First-principles data

PBEsol run on pyrite-type platinum diarsenide finished: shear modulus (Hill average) = 91.45 GPa, Young's modulus (Hill average) = 229.5 GPa, elastic constant C11 = 325.0 GPa, elastic constant C12 = 71.58 GPa, elastic constant C44 = 73.35 GPa
MACE-MPA-0 (machine-learned potential) run on rhombohedral CdZnSn2O6 (space group R3) finished: shear modulus (Hill average) = 35.52 GPa, Young's modulus (Hill average) = 97.61 GPa, elastic constant C11 = 248.0 GPa, elastic constant C12 = 124.5 GPa, elastic constant C13 = 74.85 GPa, elastic constant C33 = 162.0 GPa